With HSE06 hybrid DFT, we obtain for LaScCo$_{4}$Ni$_{2}$C$_{2}$ (I4/mmm) (remark: doubtful: the cell and its end members may not have kept one structure) a ScCo$_{2}$NiC–LaCo$_{2}$NiC mixing energy (P4/mmm endmembers as reference) of 24.83 meV/atom.